HgZn3O4 (Pmn21, #31), Au in an interstitial position by r2SCAN meta-GGA => change in cell volume induced by one extra gold atom 23.3 Å^3, change in total cell magnetisation on addition of one gold atom 0.00 μB